First-principles data

Formula & Space group & System & Functional & Result \\
\hline
HgInGaSe4 & I-4 & (102) surface & r2SCAN+rVV10 & E$_{surf}$ 0.55 J/m^2 \\
γ-GeTe & Pnma & - & HSE06 & theoretical smallest direct band-gap energy E$_g$,dir 0.60 eV \\
As$_2$TeSe$_2$ & C2/m, no. 12 & - & G0W0@r2SCAN (with r2SCAN's spin-orbit coupling added) & theoretical spin-orbit-corrected G0W0 minimum direct gap 1.10 eV; theoretical G0W0+SOC direct–fundamental gap difference 0.13 eV \\
zinc-blende GeSi (210) & - & - & HSE06, as a correction to r2SCAN+rVV10 & HSE06 ionization potential 4.83 eV; HSE06 electron affinity 3.77 eV \\
ZnIn$_2$SnP$_4$ & I$\bar{4}$2m, no. 121 & - & the study of doping limits (r2SCAN+rVV10, against HSE06's band edges) & n-type Fermi-level pinning position below the conduction band edge 0.28 eV; p-type doping limit relative to the valence band maximum 0.35 eV; lower of the n-type and p-type doping limits 0.28 eV \\
MoCr$_7$ & R$\bar{3}$m, no. 166 & - & r²SCAN & crystallographic density D$_x$ 7.16 g/cm3; energy above the convex hull of competing phases 57 meV atom⁻¹; crystal binding energy relative to isolated atoms 3.70 eV atom⁻¹; N(E$_F$) 0.15 per eV per atom \\
Ca$_7$Ag$_{16}$MgSe$_{16}$ & P$\bar{3}$m1, no. 164 & - & r2SCANh & theoretical bandgap energy 1.43 eV \\
BaPbSi$_2$O$_6$ & P2$_1$, no. 4 & - & DD-RSH-CAM with spin-orbit coupling & theoretical minimum direct energy gap less the fundamental gap with the dielectric-dependent range-separated hybrid DD-RSH-CAM 0.20 eV \\